DFT results

IrScY (space group No. 189), (10-10) face, 12.2 Å film
functional: r2SCAN+SOC
surface energy: 1.21 J/m²

CuHf2Ge (space group No. 11), (010) face, 5.6 Å film
functional: r2SCAN
surface energy: 2.06 J/m²